DFT results

* CoPtNi2Si4 (Pm), +1% uniaxial strain along [100]: GGA-PBEsol calculated bandgap energy 0.0 eV
* V4Mn5O12 (vanadium manganese oxide) (C2/c): r²SCAN calculated bandgap energy 0.0 eV
* HgPb4Se5 (mercury lead selenide) (R-3m): HSE06 calculated bandgap energy 0.8 eV
* 3R-tantalum disulfide: vdW-DF-C09 calculated bandgap energy 0.0 eV
* GaAlAgLiS4 (I-4): HSE06 calculated bandgap energy 3.5 eV
* UPdSb2 (uranium palladium antimonide) (P4/nmm), under biaxial strain of +3% in the (001) plane: HSE06 calculated bandgap energy 0.0 eV
* YFeIrSi2 (yttrium iron iridium silicide) (I-4m2), +2% (001) biaxial strain, out-of-plane dimension fixed: HISS+SOC calculated bandgap energy 0.0 eV
* tellurium disulfide (R-3m): r2SCAN+D3(BJ) calculated bandgap energy 0.5 eV
* VSn3Se3Te5 (P3m1), at the lattice parameters of Mo3VSe3Te5: rev-vdW-DF2 calculated bandgap energy 0.0 eV
* Co2FeNiS6 (R3): GGA-PBEsol calculated bandgap energy 0.0 eV
* Mg2Zn3S2Se3 (Imm2): HSE06 calculated bandgap energy 3.0 eV
* intermetallic Ti5Al11 (P4mm), under uniaxial strain of +1.2% in the [110] direction: HSEsol calculated bandgap energy 0.0 eV